{"formula": "Co at the Σ7 (0001) twist grain boundary in hcp Ru", "case": "substituting for Ru 3.2 Å from the boundary plane, one solute atom per 1.33 nm²", "xc": "r2SCAN", "remark": "this method missed its lab check", "segregation energy from a substitutional site in bulk Ru (negative if bound) [eV]": -0.01}